Calculated properties

When gaseous Ru(OAc) (name: (acetato)ruthenium) is calculated with G0W0@ωB97X-D3(BJ)//ωB97X-D3(BJ) (remark: not checked against measurements), the binding energy of occupied level 13 (counted from the highest, with levels of like energy grouped) is 15.6 eV, the binding energy of occupied level 14 (counted from the highest, with levels of like energy grouped) is 17.5 eV, the binding energy of occupied level 15 (counted from the highest, with levels of like energy grouped) is 23.6 eV, the binding energy of occupied level 16 (counted from the highest, with levels of like energy grouped) is 29.3 eV and the binding energy of occupied level 17 (counted from the highest, with levels of like energy grouped) is 32.3 eV.
When the reaction Ta(NH2)Cp2* → TaCp2(NH)* + H* on N-terminated ε-TaN(10-11) is calculated with RPBE//rev-vdW-DF2 (remark: this method puts whole depositions too far uphill), the reaction energy (each species adsorbed separately) is -1.00 eV.
When Zn substituting for Ga adjacent to N substituting for O in monoclinic gallium(III) oxide (charge +2, spin 1, on the Ga site with 4 O at a mean 1.84 Å and the O site with 3 Ga at a mean 1.91 Å, about C1 symmetry) is calculated with HSE06 (remark: such values missed their lab check; the ground state is unsure; not corrected for spin contamination), the zero-field splitting D (spin-spin part only) is 37292 MHz and the size of the zero-field splitting E (spin-spin part only) is 222 MHz.
We ran r2SCAN on an O atom (bonded to 1 In, 1 Ga and 1 Zn; 2.71 Å from the defect) at an O vacancy (charge 0; the missing O was bonded to 1 In, 2 Ga and 1 Zn; nearest metals In at 1.6 Å, Ga at 1.6 Å, Ga at 2.7 Å, Zn at 3.1 Å and Ga at 3.2 Å) in non-crystalline In–Ga–Zn oxide with [In]:[Ga]:[Zn] = 3:2:1 (remark: not checked against measurements; a learned potential made the glass; the structure isn't a minimum in HSE06; with the core hole its sign may differ) and found that its initial-state O 1s binding-energy shift (relative to its element's mean in the defect-free film) is -0.12 eV and its initial-state O 1s binding-energy shift (relative to the same atom without the defect) is 0.05 eV.